Calculated properties

formula  symmetry  method  result
Ti$_{5}$CuZn$_{2}$  I4/mmm, tetragonal  r²SCAN  titanium 3d occupation number per atom 3.1; normalized first moment of the occupied Ti 3d projected density of states about E$_{F}$ -1.37 eV; copper 3d occupation number per atom 9.6; normalized first moment of the occupied Cu 3d projected density of states about E$_{F}$ -3.20 eV; zinc 3d occupation number per atom 9.9; normalized first moment of the occupied Zn 3d projected density of states about E$_{F}$ -7.26 eV
MgAu$_{2}$Al  P4/mmm, tetragonal  r²SCAN  gold 5d occupation number per atom 9.7; normalized first moment of the occupied Au 5d projected density of states about E$_{F}$ -5.61 eV; aluminum 3p occupation number per atom 2.7; normalized first moment of the occupied Al 3p projected density of states about E$_{F}$ -4.42 eV
La$_{2}$Ga$_{2}$Al  C2/m, monoclinic  r²SCAN  lanthanum 5d occupation number per atom 2.1; normalized first moment of the occupied La 5d projected density of states about E$_{F}$ -1.70 eV; lanthanum 4f occupation number per atom 0.1; normalized first moment of the occupied La 4f projected density of states about E$_{F}$ -1.24 eV; gallium 4s occupation number per atom 1.1; normalized first moment of the occupied Ga 4s projected density of states about E$_{F}$ -6.13 eV
K$_{2}$PbHgO$_{4}$  P2/m, monoclinic  r²SCAN  mercury 5d occupation number per atom 9.9; normalized first moment of the occupied Hg 5d projected density of states about the VBM -5.32 eV; oxygen 2p occupation number per atom 5.0; normalized first moment of the occupied O 2p projected density of states about the VBM -2.21 eV
SrRh$_{2}$SnSb  P4/nmm, tetragonal  r²SCAN  rhodium 4d occupation number per atom 8.6; normalized first moment of the occupied Rh 4d projected density of states about E$_{F}$ -2.48 eV; tin 5s occupation number per atom 1.5; normalized first moment of the occupied Sn 5s projected density of states about E$_{F}$ -7.86 eV; tin 5p occupation number per atom 2.8; normalized first moment of the occupied Sn 5p projected density of states about E$_{F}$ -2.99 eV
GdYZr$_{2}$Sb$_{2}$  I4mm, tetragonal  r2SCAN+rVV10  gadolinium 5d occupation number per atom 2.3; normalized first moment of the occupied Gd 5d projected density of states about E$_{F}$ -2.16 eV; gadolinium 4f occupation number per atom 7.0; normalized first moment of the occupied Gd 4f projected density of states about E$_{F}$ -5.63 eV; yttrium 4d occupation number per atom 2.2; normalized first moment of the occupied Y 4d projected density of states about E$_{F}$ -2.11 eV
CaPt$_{6}$B$_{3}$  Cm, monoclinic  r²SCAN  platinum 5d occupation number per atom 8.9; normalized first moment of the occupied Pt 5d projected density of states about E$_{F}$ -3.97 eV; boron 2p occupation number per atom 2.5; normalized first moment of the occupied B 2p projected density of states about E$_{F}$ -5.17 eV
La2Au3Ga6  P-62m  r²SCAN  gallium 4s occupation number per atom 1.2; normalized first moment of the occupied Ga 4s projected density of states about E$_{F}$ -6.26 eV; gallium 4p occupation number per atom 2.2; normalized first moment of the occupied Ga 4p projected density of states about E$_{F}$ -3.13 eV
In$_{4}$GaBi  P4/mmm, tetragonal  r²SCAN  gallium 4p occupation number per atom 1.7; normalized first moment of the occupied Ga 4p projected density of states about E$_{F}$ -3.53 eV; bismuth 6s occupation number per atom 1.8; normalized first moment of the occupied Bi 6s projected density of states about E$_{F}$ -10.65 eV; bismuth 6p occupation number per atom 3.0; normalized first moment of the occupied Bi 6p projected density of states about E$_{F}$ -2.77 eV
Na$_{2}$PuAgSb$_{2}$  Pmc2$_{1}$, orthorhombic  r2SCAN+rVV10  plutonium 6d occupation number per atom 2.4; plutonium 5f occupation number per atom 5.4; normalized first moment of the occupied Pu 5f projected density of states about E$_{F}$ -1.22 eV; silver 4d occupation number per atom 9.8; normalized first moment of the occupied Ag 4d projected density of states about E$_{F}$ -4.85 eV; antimony 5s occupation number per atom 1.6
Mg$_{5}$ZnGa  P4/mmm, tetragonal  r²SCAN  zinc 3d occupation number per atom 10; normalized first moment of the occupied Zn 3d projected density of states about E$_{F}$ -7.63 eV; gallium 4s occupation number per atom 1.8; normalized first moment of the occupied Ga 4s projected density of states about E$_{F}$ -6.01 eV; gallium 4p occupation number per atom 3.6; normalized first moment of the occupied Ga 4p projected density of states about E$_{F}$ -2.48 eV
InF$_{3}$  Pnma, orthorhombic  r²SCAN  indium 5s occupation number per atom 0.4; normalized first moment of the occupied In 5s projected density of states about the VBM -3.88 eV; indium 5p occupation number per atom 0.5; normalized first moment of the occupied In 5p projected density of states about the VBM -2.02 eV; fluorine 2p occupation number per atom 5.6; normalized first moment of the occupied F 2p projected density of states about the VBM -0.97 eV
FeRh$_{6}$Zn  P4/mmm, tetragonal  r²SCAN  iron 3d occupation number per atom 6.4; normalized first moment of the occupied Fe 3d projected density of states about E$_{F}$ -3.57 eV; rhodium 4d occupation number per atom 8.3; normalized first moment of the occupied Rh 4d projected density of states about E$_{F}$ -2.70 eV; zinc 3d occupation number per atom 10; normalized first moment of the occupied Zn 3d projected density of states about E$_{F}$ -7.08 eV
K$_{3}$In$_{2}$Sb$_{3}$  Cmcm, orthorhombic  r2SCAN+rVV10  potassium 3p occupation number per atom 6.0; normalized first moment of the occupied K 3p projected density of states about the VBM -15.00 eV; indium 5s occupation number per atom 1.2; normalized first moment of the occupied In 5s projected density of states about the VBM -5.89 eV; indium 5p occupation number per atom 1.9; antimony 5s occupation number per atom 1.6
BaAu$_{2}$InS$_{4}$  I222, orthorhombic  r2SCAN+rVV10  indium 5p occupation number per atom 1.6; sulfur 3p occupation number per atom 4.8; normalized first moment of the occupied S 3p projected density of states about E$_{F}$ -2.76 eV
Th$_{2}$Fe$_{17}$H$_{3}$  R$\bar{3}$m, rhombohedral  r²SCAN  hydrogen 1s occupation number per atom 1.2; normalized first moment of the occupied H 1s projected density of states about E$_{F}$ -6.66 eV